Simulation summary

formula; case; theory; remark; ²⁹Si isotropic hyperfine coupling constant [MHz]; axial component b of the ²⁹Si hyperfine tensor (A∥ = a + 2b) [MHz]
elemental silicon (Si); Au(Si)-H(i) associate, charge 0, spin 1, about Cs symmetry, nucleus: Si with 3 Si at 2.33 to 2.35 Å and 1 Au at 2.48 Å, 2.48 Å from the atom with the most spin, mean of 2 alike; PBEsol on HSE06 geometries; "the ground state is unsure; the isotropic part lacks core polarization"; -44.3; -12.8